DFT results

Crystal, Method, Distance to the nearest Co atom (at the easiest hop's saddle) [Å], Height above the clean surface's outermost atom (at the easiest hop's saddle) [Å], Bader charge (at the easiest hop's saddle) [e], Magnitude of its Hirshfeld spin moment (at the easiest hop's saddle) [μB]
a single Pd adatom on Co(0001), RPBE, 2.45, 2.02, -0.23, 0.28